monoclinic HfO₂, manganese-on-hafnium substitution (MnHf), charge -2, spin 5/2, about C1 symmetry, nucleus: O with 3 Hf at 2.08 to 2.20 Å and 1 Mn at 2.34 Å, 2.34 Å from the atom with the most spin by DD-PBE0 on HSE06 geometries => isotropic hyperfine parameter a for ¹⁷O -5.60 MHz, A_dip(¹⁷O) (A∥ = A_iso + 2A_dip) -1.16 MHz, ¹⁷O quadrupole coupling constant 0.55 MHz, integrated spin magnetization in the atom's Voronoi volume 0.037 electrons
aqueous cleavage of the Si-O bond of Si(OSi(OH)3)F2-OSi(OH)3 (a cluster model of SiO2) by F⁻, microsolvated by 3 extra waters, 1 mol/L etchant, associative route by LC-ωPBE-D3(BJ)/SMD//B3LYP-D4 (remark: this method missed its lab check) => Gibbs energy change ΔG for forming the prereaction complex from the separated reactants at 25 °C -4.4 kJ mol⁻¹, relative Gibbs energy of TS1 (Si-F formation, 25 °C, separated reactants taken as zero) 10.4 kJ mol⁻¹, Gibbs free energy at 25 °C of adduct intermediate Int1 referenced to the infinitely separated reactants -8.3 kJ mol⁻¹, Gibbs free energy change ΔG on going from the separated reactants to the second TS (Si–O bond formation) at 25 °C 19.3 kJ mol⁻¹, G_rel of intermediate 2 (adduct, 25 °C, reference: reactants at infinite separation) 10.7 kJ mol⁻¹, free energy of the third transition state (2 hydrogen transfers) relative to the isolated reactants at 25 °C 37.8 kJ mol⁻¹
adsorbed antimony cluster of 3 atoms on clean distorted cubic TaN(100), lowest-energy structure found, unreacted with the surface by r²SCAN+rVV10 (remark: this method missed its lab check; the slab's magnetism may be an artefact; a soft, vacancy-free slab, unlike the real crystal) => Eb = [n E_adatom/slab − E_cluster/slab − (n − 1) E_slab]/n 0.42 eV, energy to remove one atom from the cluster as an isolated adatom 0.43 eV, Eb/n relative to isolated gas-phase atoms (positive = bound) 3.38 eV
a-Al₃O₃N, one Ar atom, guest in the most stable position of one cell, its centre 2.14 Å from the nearest atom of the empty glass, nearest guest–host pair Ar–Al at 2.49 Å by r²SCAN on r²SCAN+rVV10 geometries (remark: not checked against measurements; a learned potential made the glass; bonds of the glass change) => insertion energy (from the gas phase, negative when bound) 2.58 eV
amorphous InGaZnO₄, O atom (bonded to 2 In and 1 Zn; 2.97 Å from the defect) at interstitial H (charge +1; as a hydroxyl; nearest metals Zn at 2.3 Å, In at 2.5 Å, In at 2.6 Å, Ga at 2.8 Å and Zn at 3.0 Å) by r²SCAN (remark: such values missed their lab check; a learned potential made the glass) => nuclear quadrupole coupling constant C_Q of ¹⁷O 5.67 MHz, η (EFG) 0.41
dissociative electron attachment to gas-phase SiBr₂I yielding SiBrI⁻ + Br by B2GP-PLYP-D3(BJ)//ωB97X-D3(BJ) (remark: not checked against measurements) => 0 K thermochemical limit for the reaction 0.67 eV
a-In–Ga–Zn–O with cation ratio In:Ga:Zn = 5:1:3, O atom (bonded to 1 In and 3 Zn; 3.49 Å from the defect) at an O vacancy holding one H (charge +1; as H on metal; the missing O was bonded to 3 In and 1 Zn; nearest metals In at 2.0 Å, In at 2.4 Å, In at 2.5 Å, Zn at 2.9 Å and In at 3.4 Å) by r²SCAN (remark: not checked against measurements; a learned potential made the glass; the structure isn't a minimum in HSE06; without the cell's charged background, about 0.2 eV higher per unit of positive charge; with the core hole its sign may differ) => initial-state O 1s core-level binding energy shift relative to the O average in the defect-free film -0.17 eV, initial-state chemical shift of the O 1s XPS binding energy from the same atom's defect-free value 0.07 eV
beta-N₄Si₃, silicon vacancy (VSi), charge 0, spin 1, about Cs symmetry, nucleus: Si with 4 N at 1.70 to 1.74 Å, 1.7 Å from the atom with the most spin, mean of 2 alike by HSE06 (remark: the isotropic part lacks core polarization) => Fermi-contact hyperfine coupling a for silicon-29 16.0 MHz, ²⁹Si anisotropic hyperfine parameter b (with A∥ = a + 2b) -0.44 MHz
gas-phase reaction HfCpCl3 + Si(OCH3)(OSiH3)3 → Hf(OSi(OSiH3)3)Cl3 + cyclo[CH(CH3)CHCHCHCH], second reactant: a molecular model of a methoxy group; surface modeled: silica by ωB97X-D3(BJ) => molar reaction entropy ΔrS at T = 298 K and p = 1 bar -30.7 J/(mol K), reaction zero-point energy change ΔE_ZPE -1.8 kJ mol⁻¹
gaseous MeCp, name: methylcyclopentadienyl radical by ωB97M-V//ωB97X-D3(BJ) (remark: a ground state's spin is unsure) => adiabatic IE 8.00 eV
the gas-phase dissociation PbOCl2 → PbOCl + Cl by B2GP-PLYP-D3(BJ)//ωB97X-D3(BJ) (remark: not checked against measurements) => bond dissociation energy (BDE) at 0 K 1.65 eV
isolated system of one neutral calcium atom and one neutral niobium atom, putative electronic ground state by scalar-relativistic r²SCAN => energy of the next electron configuration found above the lowest at 1.1 Å separation 0.53 eV, energy of the next electron configuration found above the lowest at 1.2 Å separation 0.44 eV, energy of the next electron configuration found above the lowest at 1.4 Å separation 0.30 eV, energy of the next electron configuration found above the lowest at 1.5 Å separation 0.42 eV, energy of the next electron configuration found above the lowest at 1.6 Å separation 0.21 eV, energy of the next electron configuration found above the lowest at 1.8 Å separation 0.03 eV
gas-phase reaction Mo(CO)5 + Si(OH)2(OSiH3)2 → MoH(OSi(OH)(OSiH3)2)(CO)5, second reactant: a molecular model of a geminal silanol; surface modeled: silica by PBE0-D3(BJ)//ωB97X-D3(BJ) (remark: not checked against measurements) => ΔH‡ (298 K, singlet path, vs. separated reactants) 70.3 kJ mol⁻¹
gas-phase reaction Zn(vinyl)2 → ZnH(vinyl) + C2H2 by ωB97M(2)//PBE0-D3(BJ) (remark: not checked against measurements) => 298 K reaction enthalpy 159.5 kJ mol⁻¹
bcc Mo(110) / 28.3 O atoms per nm² / bcc W(110) junction, listed bottom to top, strain ≤ 0.3%, close-packed rows parallel by PBEsol + Landauer transport (remark: the same calculation in r2SCAN missed its lab check on sharp joins of pure metals; an idealized interface; its magnetic state is unsure) => spin-up specific resistance 37.0 fΩ m², spin-down specific resistance 24.2 fΩ m²
rupture of the silicon–oxygen bond of the low-k organosilicate model compound Si(OSiH₃)₂(CH₃)-OSiH₃ by the F⁻ anion in an aqueous medium, microsolvated by 3 extra waters, 1 mol/L etchant, associative route by ωB97M-V/C-PCM//B3LYP-D4 (remark: this method missed its lab check) => Gibbs energy of activation at 25 °C taken as the largest increase from the reactants or any preceding minimum 79.6 kJ mol⁻¹, log₁₀(k_TST/s⁻¹) per bond (25 °C, [etchant] = 1 M) -1.2
ZrO₂(-111) (monoclinic, clean surface), ordered monolayer of the phosphonic acid C11H25O3P (R-PO(OH)2 → RPO3H* + H*, R = undecyl, H* on a surface anion), grafting density 4.51 molecules/nm², 2 per simulation cell by r²SCAN+rVV10 on rev-vdW-DF2 geometries (remark: this kind of calculation missed its lab check; such changes were mostly too negative; a proton has passed between the heads, so the equation gives their average form) => work function change upon coating (vacuum level shift, no band bending) -0.76 eV
amorphous In-Ga-Zn oxide (In:Ga:Zn = 2:1:2), 14 Ga atoms, defect-free, quenched sample 3 by r²SCAN with semicore states (remark: such values missed their lab check; a learned potential made the glass) => absolute gallium-71 quadrupolar coupling C_Q averaged over all gallium atoms 17.3 MHz, mean absolute ⁷¹Ga C_Q of the 10 GaO4 sites 19.2 MHz, mean absolute ⁷¹Ga C_Q of the 4 GaO5 sites 12.7 MHz
Hf₀.₅Zr₀.₅O₂ (polar orthorhombic Pca2₁) doped with Mg on 3.12% of the cation sublattice and charge-balanced by vacancies on 1.56% of O sites, (001) film, εxx = εyy = -1%, single SQS cell (Zr₁₆Hf₁₅MgO₆₃) by LDA (remark: not checked against measurements) => unit-cell dimension a 5.136 Å, b-axis lattice parameter 4.946 Å, c-axis lattice constant 5.061 Å
interstitial O in amorphous In-Ga-Zn oxide (In:Ga:Zn = 3:2:1), at a site where it rests at charge 0 as a peroxide ion, with O bonded to In at 2.35 Å, In at 2.38 Å, In at 2.44 Å, and O bonded to In at 2.13 Å, In at 2.17 Å, In at 2.43 Å, Fermi level at the conduction band minimum, against ½O2 by DD-PBE0 (remark: a learned potential made the glass; not checked against measurements, and a related check on crystals missed; a single hole may be bound too weakly; one site in one model) => E^f (q = -1) -0.21 eV
gaseous B(vinyl)2⁻, triplet, anion of: divinylboron by ωB97X-D3(BJ) => zero-point vibrational energy 2.244 eV
Hf₀.₅Zr₀.₅O₂ in the monoclinic P21/c phase, La substituting on 3.12% of cation sites and F on 1.56% of anion sites, relaxed lattice parameters and positions (zero stress), one Zr₁₆Hf₁₅LaO₆₃F SQS, no configurational averaging by r²SCAN+rVV10 (remark: not checked against measurements) => Hill-averaged bulk modulus 171 GPa, shear modulus G (VRH) 94 GPa
Si(100)-(2×1) with two H per dimer, one on each dimer atom, reaction Si-H* + HfCp2Cl2 → Si-Hf(C5H5)Cl2* + CpH (HfCp2Cl2 = dichlorobis(cyclopentadienyl)hafnium), lateral cell area 1.18 nm², under 10 Pa of gas by transition-state theory on rev-vdW-DF2//r²SCAN+rVV10 (remark: this method missed its lab check on sticking probabilities; with estimated vibrations) => log10 of the net rate per site in s⁻¹ at 150 °C, ignoring competing reactions -19.6, log10 of the net rate per site in s⁻¹ at 250 °C, ignoring competing reactions -16.2, log10 of the net rate per site in s⁻¹ at 350 °C, ignoring competing reactions -13.8, log10 of the net rate per site in s⁻¹ at 450 °C, ignoring competing reactions -12.1
methyl-functionalized amorphous SiO₂ (model of SiOCH) with 2.8 Si-CH₃/nm² and 1.4 OH/nm², bis(acetylacetonato)dicarbonylruthenium adsorbed on a full inhibitor layer of bis(dimethylamino)dimethylsilane (bound by SiMe2(NMe2)2 + H* → SiC4H12N* + C2H7N; 0.7 per nm²), slab cell with a surface area of 1.45 nm² by transition-state theory on r²SCAN+rVV10 (remark: not checked against measurements; one patch of a glass that a learned potential made; the slab may have a lower form; with estimated vibrations) => activation energy for molecular desorption from the Arrhenius equation at 250 °C 0.70 eV, log10 of the desorption prefactor of the molecularly adsorbed species in s⁻¹ at 250 °C 18.7, log10 of the molecular desorption rate constant in s⁻¹ at 150 °C 10.3, log10 of the molecular desorption rate constant in s⁻¹ at 250 °C 11.9, log10 of the molecular desorption rate constant in s⁻¹ at 350 °C 13.0